Computed values

| compound | symmetry | functional | result |
|---|---|---|---|
| BaEuCu2Sb2 | P-3m1 | r2SCAN+rVV10 | magnetization 0.52 T; spin polarization at the Fermi level 92 % |
| Ba6PS4 | Cmcm | r2SCAN+rVV10 | magnetization 0.028 T; spin polarization at the Fermi level 37 % |
| C26H18Br4CuN4O2 | P-1 | r2SCAN+rVV10 | magnetization 0.019 T |
| Fe5CoRh2 | I4/mmm | r2SCAN meta-GGA | magnetization 2.18 T; spin polarization at the Fermi level 1 % |
| Y11Mg9Pd4 | Cmmm | r2SCAN meta-GGA | magnetization 0.020 T; spin polarization at the Fermi level -1 % |
| Fr2LiPuBr6 | Fm-3m | r2SCAN+rVV10 | magnetization 0.17 T |
| Na3CeNp2Te6 | C2/m | r2SCAN+rVV10 | magnetization 0.27 T |
| Co2MnS4 | Imma | r2SCAN meta-GGA | magnetization 0.10 T; spin polarization at the Fermi level 97 % |
| LaSc2 | P-3m1 | r2SCAN meta-GGA | magnetization 0.095 T; spin polarization at the Fermi level 6 % |
| Bi3Cu2Sb3O14 | R-3m | r2SCAN meta-GGA | magnetization 0.083 T; spin polarization at the Fermi level -100 % |
| BaCu(SeO3)2 | P21/c | r2SCAN+U | magnetization 0.074 T |
| Zr3Ti2Ga3 | P63/mcm | r2SCAN meta-GGA | magnetization 0.14 T; spin polarization at the Fermi level -46 % |